Computed values

* Sc4Hf2Tc3Al3 (space group P-3m1, no. 164), (0001) surface plane: r2SCAN meta-GGA electron work function 3.62 eV
* Ni2PtGeO6 (space group R3, no. 146): r²SCAN+U calculated minimum vertical gap between the valence and conduction bands 1.76 eV
* SrS2O6 (space group R-3m, no. 166): G0W0@r²SCAN (with r²SCAN's spin-orbit coupling added) calculated spin-orbit-corrected G0W0 minimum direct gap 8.16 eV, calculated difference between the direct and fundamental band gaps (G0W0+SOC) 0.04 eV
* FeNbO4 (space group Pbcn, no. 60): r²SCAN+U energy above the convex hull of competing phases 11 meV per atom